DFT results

crystal  space group  method  remark  formation energy from the elements [eV per atom]
Ga3 In4 P6 Sb1  R3m  HSE06  -  -0.33
Cs2 Se4 U1  I4/mmm  r2SCAN  -  -1.39
Mo3V  Cmcm  PET-OMat-S (machine-learned potential)  -  -0.08
Bi1 O8 Sb1 Sr1 Zr1  Cm  r2SCAN  -  -2.12
Ga1 In6 P6 Sb1  R3m  AM05  doubtful: it includes the strain energy of another functional's geometry  -0.16
Cu4 Pd1 Sn1  C2  r2SCAN  -  -0.07
BaAuZn2Pb  I4mm  HSE06  -  -0.42
Cs1 K1 P2 Zn2  P-3m1  PBEsol  -  -0.43
Al1 Ni7  I4/mmm  r2SCAN  doubtful: it includes the strain energy of another functional's geometry  -0.20
B2 O6 Sr1 Tl1  R-3  r2SCAN  -  -2.15
Pb1 Zr2  I4/mcm  OFR2  -  -0.23
Cd1 H6 Rh1  R-3  MS0  doubtful: it includes the strain energy of another functional's geometry  0.29
Cu1 Fe4 Hf5  P4/mmm  r2SCAN  doubtful: it includes the strain energy of another functional's geometry  -0.15
Ca2PbBr6  P-31m  rev-vdW-DF2  -  -1.93
Cu3 Nb2 Ti1  P63/mmc  MACE-MPA-0 (machine-learned potential)  -  0.03
NiCu8In5  Amm2  SOGGA  -  0.03